Simulation summary

1. Pb₂MgSn₃Se₆ [C2/m]: MACE-MPA-0 (machine-learned potential) compression modulus 38 GPa
2. CsLi₂N [P1]: PBEsol+SOC theoretical band gap 0.65 eV
3. In₂PTe [P4/mmm]: SCAN DOS within ~0.4 eV of EF 0.261 states/eV per atom
4. WSSe [P6̄m2], under +1.2% shear between [11̄00] and [0001]: r²SCAN+D3(BJ) lowest q = 0 optical phonon frequency ν_opt (minus sign if imaginary) 23.85 cm^-1